Simulation summary

r2SCAN gives C_O defect near the interface between amorphous SiO2 and the amorphous InGaZnO4 beneath it (1.7 angstroms inside the InGaZnO4 (amorphous) from interface 1) (remark: one site in one model; one charge is only metastable; the glass itself may hold the carrier; the same calculation in HSE06 missed its lab check) a thermodynamic charge-state transition energy (0/-1) measured from the valence band top of amorphous InGaZnO4 of 1.74 eV and a thermodynamic charge-state transition energy (-1/-2) measured from the valence band top of amorphous InGaZnO4 of 2.25 eV.
r2SCAN predicts that N_O with added F near the a-Al2O3/a-InGaZnO4 interface (2.5 angstroms inside the InGaZnO4 (amorphous) from interface 1) (remark: one site in one model; one charge is only metastable; the glass itself may hold the carrier; includes a wider rearrangement of the stack; an unsure charge correction; the same calculation in HSE06 missed its lab check) has a thermodynamic charge-state transition energy (+4/+3) measured from the valence band top of amorphous InGaZnO4 of 1.55 eV.